DFT results

r2SCAN with HSE06's shift gives B–Al–Ca–O–N glass (23.3 at.% B, 16.8 at.% Al, 6.5 at.% Ca, 26.7 at.% O and 26.7 at.% N) (remark: a learned potential made the glass) a calculated Tauc gap energy ET of 4.70 eV and a refractive index n at λ = 633 nm of 1.796.